- SrCo2As2 (space group I4/mmm): DFT (LDA) magnetic moment 0.22 μB per atom
- MgNbCu4 (space group F-43m): DFT-r2SCAN density 7.525 g/cm³, mean distance to the nearest neighbour 2.577 Å, lattice constant a 6.895 Å, mean distance from the Nb site to its 16 nearest neighbours 2.890 Å
- LiTlCl2 (space group Cmcm), (010) plane strained biaxially by +3%, remaining dimensions unchanged: DFT-PBEsol calculated band gap 3.33 eV
- InB2P2Sb (space group P3m1): PET-MAD-S 1.6 (machine-learned potential) elastic constant C44 51.10 GPa, Poisson's ratio (Hill average) 0.240, Vickers hardness (empirical estimate) 8.620 GPa, longitudinal speed of sound in a polycrystal 5.839 km/s, transverse speed of sound in a polycrystal 3.416 km/s, elastic Debye temperature 429.4 K
- Au2GeTe3 (space group Cmc2_1), with the lattice vectors of Au2SiTe3: HSE06+D3(BJ) calculated smallest direct gap 0.974 eV
- VW3 (space group P4/mmm): HSE12 bulk modulus 309 GPa
- CaBiAlO4 (space group C2/m): DFT-PBEsol (remark: doubtful) hole mass (harmonic mean over directions) 4.123 m_e
- Ti6Cd2Cu (space group Fmmm), +2.25% axial strain along [010] at fixed cross-section: DFT-HSE06 calculated band gap 0.00 eV